1. orthorhombic BaMgF<sub>4</sub>(010) on top of tetragonal CdGeAs<sub>2</sub>(110): r2SCAN+rVV10 with HSE06 band edges VBM of BaMgF<sub>4</sub> relative to CdGeAs<sub>2</sub> -5.64 eV, CBM of BaMgF<sub>4</sub> relative to CdGeAs<sub>2</sub> 3.37 eV
2. hexagonal WSe<sub>2</sub>(0001) on top of monoclinic Ba<sub>3</sub>P<sub>14</sub>(011): r2SCAN+rVV10 with HSE06 band edges VBM of WSe<sub>2</sub> relative to Ba<sub>3</sub>P<sub>14</sub> 0.57 eV, CBM of WSe<sub>2</sub> relative to Ba<sub>3</sub>P<sub>14</sub> -0.45 eV
3. tetragonal SnO<sub>2</sub>(110) on top of cubic RbCl(100): r2SCAN+rVV10 with HSE06 band edges VBM of SnO<sub>2</sub> relative to RbCl 0.28 eV, CBM of SnO<sub>2</sub> relative to RbCl -3.16 eV
4. cubic BaSe(100) on top of tetragonal SnF<sub>4</sub>(001): r2SCAN+rVV10 with HSE06 band edges VBM of BaSe relative to SnF<sub>4</sub> 5.42 eV, CBM of BaSe relative to SnF<sub>4</sub> 2.54 eV
5. F-43m InAs(110) on I-42d CdSnAs2(110): HSE06 hybrid DFT (remark: not checked against measurements) VBM of InAs relative to CdSnAs<sub>2</sub> -0.06 eV, CBM of InAs relative to CdSnAs<sub>2</sub> 0.04 eV
6. cubic CdS(110) on top of tetragonal CuAlTe<sub>2</sub>(110), lattice match 4: HSE06 hybrid DFT (remark: this method missed its lab check) VBM of CdS relative to CuAlTe<sub>2</sub> -1.42 eV, CBM of CdS relative to CuAlTe<sub>2</sub> -1.42 eV
7. cubic CdSe(110) on top of cubic La<sub>2</sub>Zr<sub>2</sub>O<sub>7</sub>(110): r2SCAN+rVV10 with HSE06 band edges VBM of CdSe relative to La<sub>2</sub>Zr<sub>2</sub>O<sub>7</sub> 1.38 eV, CBM of CdSe relative to La<sub>2</sub>Zr<sub>2</sub>O<sub>7</sub> -2.78 eV
8. cubic ZnS(110) on top of tetragonal CuGaS<sub>2</sub>(110): r2SCAN+rVV10 VBM of ZnS relative to CuGaS<sub>2</sub> -1.14 eV